Crystal & System & Method & Remark & Result \\
\hline
bare Ru(0001) surface & reaction CoCp2 → C10H9Co* + H* (by C-H scission; CoCp2 = bis(cyclopentadienyl)cobalt) at a full inhibitor layer of aniline (bound by aniline → C6H6N* + ½ H2; 1.9 per nm²), surface cell area 1.57 nm² & r2SCAN+rVV10 & - & Bader charge of the reacting Ru atom at the transition state 0.07 e; Bader charge of the reacting C atom at the transition state -0.19 e; Bader charge of the reacting H atom at the transition state 0.00 e \\
disordered RuO2 layer on Ru(0001), with 3.8 OH per nm² (a model of ruthenium's native oxide) & reaction Ru(EtCp)2 → C14H17Ru* + H* (by C-H scission; Ru(EtCp)2 = bis(ethylcyclopentadienyl)ruthenium) at a full inhibitor layer of acetylacetone (enol) (bound by Hacac + OH* → C5H7O2* + H2O; 2.5 per nm²), less one molecule per cell,, 1.57 nm² cell & r2SCAN+rVV10 & one patch of a glass that a learned potential made & Bader charge of the reacting Ru atom at the transition state 1.42 e; Bader charge of the reacting O atom at the transition state -1.15 e; Bader charge of the reacting C atom at the transition state -0.38 e; Bader charge of the reacting H atom at the transition state 0.51 e \\
amorphous WO3 with 4.1 OH per nm² (a model of tungsten's native oxide), carrying the product of O-H* + Ru(EtCp)(NC4H4) → O-Ru(EtCp)* + pyrrole & reaction Ru(EtCp)* + H2 → RuH* + EtCpH, surface cell area 1.46 nm² & r2SCAN+rVV10 & one patch of a glass that a learned potential made; the reference surface relaxed to a lower form & Bader charge of the reacting Ru atom at the transition state 0.93 e \\